Q: What does r2SCAN give for interstitial Hf in monoclinic HfO2 in P21/c (charge +4, atom: Hf with 7 O at 1.97 to 2.43 Å and 1 Hf at 2.67 Å, part of the defect)?
A: The ground-state partial charge on hafnium from Bader analysis is 2.42 e and the Δq_Bader(Hf) relative to the pristine bulk is -0.23 e.